Computed values

interstitial H at the coincidence interface of Si-terminated NiSi2(111) with Ti-terminated TiN(111), 1 solute per 0.88 nm², 7:12 surface unit cell match, twist angle 10.9°, TiN strain -2.8% and -2.8% by RPBE (remark: not checked against measurements; an idealized interface, with no sites tried inside the TiN) → minimum segregation energy over all sites, referenced to an interstitial site in bulk NiSi2 (negative = attractive) -1.81 eV
interstitial O at the Σ3 (111)[1-10] symmetric tilt grain boundary in fluorite NiSi2, one solute atom per 0.88 nm² by DFT-PBEsol (remark: not checked against measurements) → minimum segregation energy over all sites, referenced to an interstitial site in bulk NiSi2 (negative = attractive) -1.58 eV
H interstitial at the coincidence-site interface between Si-terminated NiSi2(111) and Ta-terminated WC-type TaN(0001), preferred interstitial site, one solute in every 0.88 nm², 7:12 surface cells coincident, 10.9° twist, TaN lattice strained by -1% and -1% by DFT (r2SCAN) (remark: not checked against measurements; an idealized interface, with no sites tried inside the TaN) → E_segr vs interstitial solute in bulk NiSi2 (<0 = bound) -1.95 eV
interstitial O at the coincidence interface of Si-terminated NiSi2(111) with Si-terminated 3C-SiC(111), one solute atom per 1.13 nm², matched at 9:13 surface cells, rotated by 13.9°, SiC strained by 2.9% and 2.9% by DFT-PBEsol (remark: not checked against measurements; an idealized interface, with no sites tried inside the SiC) → minimum segregation energy over all sites, referenced to an interstitial site in bulk NiSi2 (negative = attractive) -2.02 eV